Within rev-vdW-DF2, the band of the Si-H stretch of SiH bonded to Ge and two Si (one mode per cell) at the reacting site after the step SiH2Cl* → SiH* + HCl(g) (at two bonded surface atoms (Ge-SiH2Cl and Ge-H)) on (110)-oriented silicon with hydrogen surface termination outside the reaction site (slab model with a cell area of 1.3 nm²) (remark: not checked against measurements; the product may have lower forms) is found to have an out-of-plane IR intensity per cell of 7.5 km/mol.
The band of the bend of OH bonded to Si (4 modes per cell) at the reacting site after the step O-H* + SiMe3Cl → O-SiMe2Cl* + CH4 on α-cristobalite SiO<sub>2</sub>(101) slab bearing 4.9 single silanols (≡Si-OH) per square nanometer of surface (slab model with a cell area of 1.6 nm²) was studied in rev-vdW-DF2 (remark: not checked against measurements; the product may have lower forms), where its out-of-plane IR intensity per cell equals 200 km/mol.